First-principles data

We ran r²SCAN+U+rVV10 on Cu2CoBr4 (space group I-42m) and found that its electron mass m* in the basal (ab) plane is 11 mₑ and its electron effective mass along c is 6.3 mₑ.
When CuAsO4 (space group C2/m) is calculated with r²SCAN+rVV10, the electron effective mass along the b axis is 2.4 mₑ, the electron effective mass m_e* at 8° from c is 2.6 mₑ and the effective mass of electrons at an angle of 8° to the normal of the (100) plane is 21 mₑ.
We ran r²SCAN+rVV10 on KTlIn2Br4 (space group P2/m) and found that its electron effective mass along the b axis is 0.26 mₑ, its electron effective mass along [101] is 0.28 mₑ and its electron effective mass along [10−1] is 0.83 mₑ.
When Li2Pb3Se4 (space group C2/m) is calculated with r²SCAN+rVV10, the electron effective mass along the b axis is 0.20 mₑ, the electron effective mass m_e* at 13° from c is 0.22 mₑ and the effective mass of electrons at an angle of 13° to the normal of the (100) plane is 0.34 mₑ.
When SrTh(CN2)3 (space group R3) is calculated with r2SCAN, the electron mass m* in the basal (ab) plane is 1.7 mₑ and the electron effective mass along c is 1.4 mₑ.
We ran r²SCAN+rVV10 on Cs4V2S7 (space group C2/m) and found that its effective mass of electrons at an angle of 22° to the normal of the ab plane is 1.2 mₑ, its electron effective mass along the b axis is 3.7 mₑ and its electron effective mass along a direction 7° from [10−1] is 4.5 mₑ.
We ran r2SCAN on B4TeO8 (space group C2/c) and found that its electron effective mass m_e* at 6° from c is 2.1 mₑ, its effective mass of electrons at an angle of 6° to the normal of the (100) plane is 3.5 mₑ and its electron effective mass along the b axis is 28 mₑ.
When CaV4O6 (space group P2_1/m) is calculated with r²SCAN+U, the electron effective mass m_e* at 26° from c is 1.6 mₑ and the electron effective mass along the b axis is 2.7 mₑ.
When Sr3Al2As4 (space group Pnnm) is calculated with r²SCAN+rVV10, the electron effective mass along c is 0.13 mₑ, the electron effective mass along a is 1.6 mₑ and the electron effective mass along the b axis is 1.7 mₑ.
We ran r²SCAN+rVV10 on C12H8ClN3OS (space group P-1) and found that its electron effective mass along a direction 19° from [011] is 4.4 mₑ, its electron effective mass along a direction 19° from [101] is 8.0 mₑ and its effective mass of electrons at an angle of 18° to the normal of the (100) plane is 16 mₑ.
When Nb2AsS10 (space group P2_12_12) is calculated with r²SCAN+rVV10, the electron effective mass along a is 0.78 mₑ, the electron effective mass along c is 0.99 mₑ and the electron effective mass along the b axis is 1.9 mₑ.
When BaMoO4 (space group Pnma) is calculated with r2SCAN, the electron effective mass along the b axis is 5.0 mₑ, the electron effective mass along a is 6.0 mₑ and the electron effective mass along c is 11 mₑ.
When Zr2(AsO4)2(SO4) (space group Cc) is calculated with r2SCAN, the electron effective mass m_e* at 4° from c is 6.3 mₑ, the electron effective mass along the b axis is 9.1 mₑ and the effective mass of electrons at an angle of 4° to the normal of the (100) plane is 15 mₑ.
When CaGe3S4 (space group Cmcm) is calculated with r2SCAN, the electron effective mass along c is 0.099 mₑ, the electron effective mass along the b axis is 0.84 mₑ and the electron effective mass along a is 1.7 mₑ.
When C17H26N2O9 (space group P1) is calculated with r²SCAN+rVV10, the conduction-band effective mass 4° off the ac-plane normal is 8.8 mₑ, the effective mass of electrons at an angle of 6° to the normal of the ab plane is 14 mₑ and the electron effective mass along a is 38 mₑ.
When ThPuO4 (space group R-3m) is calculated with r2SCAN, the electron mass m* in the basal (ab) plane is 5.3 mₑ.
When Tc(CO)3(OH)·H2O (space group I-4) is calculated with r²SCAN+rVV10, the electron mass m* in the basal (ab) plane is 2.0 mₑ and the electron effective mass along c is 5.2 mₑ.
We ran r2SCAN on In3PO4 (space group P6_3) and found that its electron mass m* in the basal (ab) plane is 0.75 mₑ and its electron effective mass along c is 0.30 mₑ.
When RbTlFe2Cl8 (space group C2/m) is calculated with r²SCAN+U+rVV10, the effective mass of electrons at an angle of 15° to the normal of the (100) plane is 34 mₑ.
When Li3PmHo2Te6 (space group C2/m) is calculated with r²SCAN+rVV10, the electron effective mass along a is 0.36 mₑ, the electron effective mass along the b axis is 0.36 mₑ and the m_e* (⊥ ab) is 0.47 mₑ.
When TlVO(SO4)2 (space group P2_12_12_1) is calculated with r2SCAN, the electron effective mass along a is 0.91 mₑ and the electron effective mass along c is 45 mₑ.
We ran r²SCAN+rVV10 on BaYAlTe4 (space group P21/m) and found that its electron mass 13° off the a-axis is 0.41 mₑ, its electron effective mass along the b axis is 0.53 mₑ and its effective mass of electrons at an angle of 13° to the normal of the ab plane is 0.61 mₑ.
When TiCl4·5H2O (space group C2/c) is calculated with r²SCAN+rVV10, the electron effective mass along a direction 15° from [10−1] is 6.5 mₑ, the electron effective mass along a direction 5° from [101] is 8.2 mₑ and the electron effective mass along the b axis is 9.7 mₑ.
When KCuUTe3 (space group Cmcm) is calculated with r²SCAN+rVV10, the electron effective mass along c is 1.6 mₑ, the electron effective mass along a is 1.7 mₑ and the electron effective mass along the b axis is 28 mₑ.
We ran r²SCAN+rVV10 on CsLi2ErI6 (space group R-3) and found that its electron mass m* in the basal (ab) plane is 1.4 mₑ and its electron effective mass along c is 13 mₑ.
We ran r²SCAN+rVV10 on C4H17B11 (space group P2_1/m) and found that its effective mass of electrons at an angle of 5° to the normal of the ab plane is 1.7 mₑ, its electron mass 5° off the a-axis is 11 mₑ and its electron effective mass along the b axis is 25 mₑ.
When Rb4As2Se5 (space group Cm) is calculated with r²SCAN+rVV10, the electron effective mass along the b axis is 0.60 mₑ, the electron effective mass along a direction 18° from [101] is 0.98 mₑ and the electron effective mass along a direction 8° from [10−1] is 3.0 mₑ.
When AgBF4 (space group Pnma) is calculated with r2SCAN, the electron effective mass along the b axis is 0.62 mₑ, the electron effective mass along a is 0.62 mₑ and the electron effective mass along c is 0.63 mₑ.
We ran r²SCAN+U on RaY2NiO5 (space group Immm) and found that its electron effective mass along c is 0.56 mₑ, its electron effective mass along a is 0.96 mₑ and its electron effective mass along the b axis is 0.98 mₑ.
We ran r²SCAN+rVV10 on C16H8BrClF3NO (space group P-1) and found that its electron effective mass m_e* at 9° from c is 6.2 mₑ, its conduction-band effective mass 13° off the ac-plane normal is 11 mₑ and its electron mass 16° off the a-axis is 43 mₑ.
When buetschliite-type K2Mn(SeO3)2 is calculated with r²SCAN+U, the electron mass m* in the basal (ab) plane is 2.0 mₑ and the electron effective mass along c is 19 mₑ.
When Sr2ZnWO6 (space group I4/m) is calculated with r2SCAN, the electron mass m* in the basal (ab) plane is 2.6 mₑ and the electron effective mass along c is 1.4 mₑ.